First-principles data

r2SCAN meta-GGA predicts that Ga2Al2N3As in Cmm2 (on the lattice of Ga2Al2N3P) (remark: without LO-TO splitting) has a highest optical phonon frequency at Γ of 610 cm-1.

BEEF-vdW predicts that ordered InP0.5Sb0.5 in C2/m has a lowest zone-center optical phonon frequency (negative if imaginary) of 64.21 cm-1.

vdW-DF3-opt1 predicts that GaPSSe3 in P1 (+1.5% biaxial (001) strain at constant perpendicular cell length) has a theoretical electronic band gap of 1.33 eV.

PBEsol+DMFT predicts that AlV3 in P4/mmm (-1.6% (100) biaxial strain) has a largest long-lived d-shell local moment in the paramagnetic state of 0.241 Bohr magnetons, an instantaneous d-shell moment (maximum over sites) of 1.923 Bohr magnetons and a mass enhancement factor of 1.285.